DFT results

1. Li3VOF5 [P1]: hybrid DFT (HSE06) (remark: doubtful) calculated largest gap near EF 4.382 eV